Calculated properties

Measurements on GaSb (zinc blende, F-43m) find an electron affinity of 4.06 eV. Calculations on the (10-10) face of wurtzite gallium antimonide (7.5 Å thin film) with WC yield an electron affinity of 4.07 eV.

With PBE+U, we obtain for KNiO2Rb (space group No. 63) a magnetic moment of 0.40 μB/atom.